{"compound": "Sc2MoAl2Ga", "space_group": "C2/m", "system": "+3.6% shear strain between [010] and [100]", "method": "PET-OMAD-S (machine-learned potential)", "lowest optical phonon at the zone centre (negative if imaginary) [cm⁻¹]": 102.4}
{"compound": "LuAlO3", "space_group": "Pmc21", "measured": "LuAlO3 (perovskite, Pnma): thermal conductivity = 11 W/(m K) (298 K, undoped, average of literature values)", "method": "DFT-PBEsol", "lowest optical phonon at the zone centre (negative if imaginary) [cm⁻¹]": 82.34, "mean lattice thermal conductivity at 300 K [W/(m K)]": 7.960, "mean lattice thermal conductivity at 300 K with a single isotope of each element [W/(m K)]": 7.963}
{"compound": "ZrTaS4", "space_group": "Cm, No. 8", "method": "HSE06+D3(BJ)", "lowest optical phonon at the zone centre (negative if imaginary) [cm⁻¹]": 70.99}
{"compound": "SrRu2GeAs", "space_group": "I4mm", "system": "+1% biaxial strain in the (001) plane", "method": "DFT-PBEsol", "lowest optical phonon at the zone centre (negative if imaginary) [cm⁻¹]": 117.9}
{"compound": "BaAuIn3", "space_group": "I4mm, No. 107", "method": "DFT-HSE06", "lowest optical phonon at the zone centre (negative if imaginary) [cm⁻¹]": 47.37}
{"compound": "Pt7Ni", "space_group": "Fm-3m, No. 225", "system": "+1% biaxial strain in the (001) plane", "method": "MACE-MPA-0 (machine-learned potential)", "lowest optical phonon at the zone centre (negative if imaginary) [cm⁻¹]": 64.46}
{"compound": "MgTi2Cr", "space_group": "P4/mmm", "method": "HISS", "lowest optical phonon at the zone centre (negative if imaginary) [cm⁻¹]": 135.2}
{"compound": "MgHg2Zn3S6", "space_group": "P3m1, No. 156", "system": "at 1.5 GPa", "method": "DFT-HSE06", "lowest optical phonon at the zone centre (negative if imaginary) [cm⁻¹]": 22.11}